With BEEF-vdW, we obtain for a V(Ti)^{×} center in B2 Mn1 O6 Ti1 (space group R-3, rhombohedral) (40-atom cell, from the pure elements) (remark: doubtful: it includes the strain energy of another functional's geometry) an E_f of 8.3 eV. Calculations on a H(i)^{×} center in Ti3ZnN (titanium zinc nitride) (space group P6_3/mmc, hexagonal) (30-atom cell, from the pure elements) with r2SCAN yield an E_f of -0.2 eV. With r²SCAN+D3(BJ), we obtain for a W(Ti)^{×} center (site 1 of 2) in Ti2TaW2N5 (titanium tantalum tungsten nitride) (space group P3m1, trigonal) (40-atom cell, from the pure elements) an E_f of 2.2 eV. With MS2, we obtain for a V(Te)^{×} center in Pb3 Se3 Sn1 Te1 (space group Amm2, orthorhombic) (32-atom cell, from the pure elements) (remark: doubtful: it includes the strain energy of another functional's geometry) an E_f of 2.3 eV. With PET-OMat-S (machine-learned potential), we obtain for a V(Cs)^{×} center in CsK2Cu3Sb2 (cesium potassium copper antimonide) (space group R-3m, rhombohedral) (32-atom cell, from the pure elements) an E_f of 1.2 eV. Calculations on a V(Rb)^{×} center in Cl5 Nb1 Rb2 Se1 (space group I4mm, tetragonal) (36-atom cell, from the pure elements) with PBEsol yield an E_f of 4.4 eV. With r²SCAN+rVV10, we obtain for a neutral Al-on-Mn antisite in MnAu2Al (space group P63/mmc) (32-atom cell, from the pure elements) an E_f of 0.2 eV. With r²SCAN+rVV10, we obtain for a neutral K vacancy in RbKAlF5 (space group Pmmm) (32-atom cell, from the pure elements) an E_f of 7.5 eV. Calculations on a Cu(i)^{×} center in LiRaFeF6 (lithium radium iron fluoride) (space group P312, trigonal) (27-atom cell, from the pure elements) with mBEEF (remark: doubtful: it includes the strain energy of another functional's geometry) yield an E_f of 2.0 eV. With PBEsol, we obtain for a V(Ru)^{×} center in MgRuAs (magnesium ruthenium arsenide) (space group Pnma, orthorhombic) (24-atom cell, from the pure elements) an E_f of 0.8 eV. Calculations on a neutral Ta-on-Hf antisite in HfTa2C2 (space group Immm) (35-atom cell, from the pure elements) with PET-OMat-S (machine-learned potential) yield an E_f of 0.6 eV. With LDA, we obtain for a V(Te)^{×} center in ordered GeS0.5Te0.5 (space group Cc, monoclinic) (32-atom cell, from the pure elements) (remark: doubtful: it includes the strain energy of another functional's geometry) an E_f of 2.1 eV.